Simulation summary

crystal, space group, case, method, remark, ¹³⁹La Fermi contact hyperfine coupling [MHz], anisotropic ¹³⁹La hyperfine coupling constant b (A∥ = a + 2b) [MHz]
hexagonal La2O3, P-3m1, "Hf-Hf pair (HfLa–HfLa), charge +1, spin 1/2, about C1 symmetry, nucleus: La with 7 O at 2.40 to 2.85 Å, 5.08 Å from the atom with the most spin", r2SCAN on HSE06 geometries, this charge is never the stable one; the isotropic part lacks core polarization, -11.6, 3.21